DFT results

Task: estimate the r2SCAN with spin-orbit coupling result for PbMgCa [Pnma].
Answer: E_inv (r2SCAN, negative for inverted bands) 0.63 eV

Task: estimate the r2SCAN with spin-orbit coupling result for SnMgPbCaTe₄ [Pmmm].
Answer: E_inv (r2SCAN, negative for inverted bands) -0.59 eV

Q: What does r2SCAN with spin-orbit coupling give for PdScAs [Pnma]?
A: The E_inv (r2SCAN, negative for inverted bands) is -0.86 eV.

Task: estimate the r2SCAN with spin-orbit coupling result for LiGeSe [C2/c].
Answer: E_inv (r2SCAN, negative for inverted bands) -0.03 eV

Q: What does r2SCAN with spin-orbit coupling give for Cs2HgPb [Cmcm]?
A: The E_inv (r2SCAN, negative for inverted bands) is 0.67 eV.

Q: What does r2SCAN with spin-orbit coupling give for ScNiAs [Pnma]?
A: The E_inv (r2SCAN, negative for inverted bands) is -1.13 eV.

Task: estimate the r2SCAN with spin-orbit coupling result for Hg₂PbSe₂ [C2/m].
Answer: E_inv (r2SCAN, negative for inverted bands) -0.03 eV

Task: estimate the r2SCAN with spin-orbit coupling result for GaAgGe₂As₄ [I4̄].
Answer: E_inv (r2SCAN, negative for inverted bands) -0.23 eV

Q: What does r2SCAN with spin-orbit coupling give for K2HgSn [P63/mmc]?
A: The E_inv (r2SCAN, negative for inverted bands) is -4.44 eV.

Q: What does r2SCAN with spin-orbit coupling give for W₇Mg₃N₁₂ [P3̄1m]?
A: The E_inv (r2SCAN, negative for inverted bands) is -0.17 eV.

Task: estimate the r2SCAN with spin-orbit coupling result for antimony arsenide (SbAs) [Pbam].
Answer: E_inv (r2SCAN, negative for inverted bands) -0.02 eV

Q: What does r2SCAN with spin-orbit coupling give for BaLi₂Ge [Pmmn]?
A: The E_inv (r2SCAN, negative for inverted bands) is 0.66 eV.